Y-Sc-Mg compound YSc₂Mg₆ (P6/mmm); DFT (r2SCAN); absorption of a small sphere in water (400 to 700 nm): 28 μm²/μm³; absorption of a small sphere in water (700 to 1350 nm): 5.5 μm²/μm³
CmIO₅ (C2/c); DFT (r2SCAN); volume: 14.6 Å³ per atom
Au4Zn3Al (I4/mmm); DFT (r2SCAN); mean interband ε2 from 800 to 2500 nm: 18
Sc-Hf-Pd compound Sc₂HfPd (P4/mmm); DFT (r2SCAN); permittivity at 633 nm (ε1): -8.2; permittivity at 633 nm (ε2): 14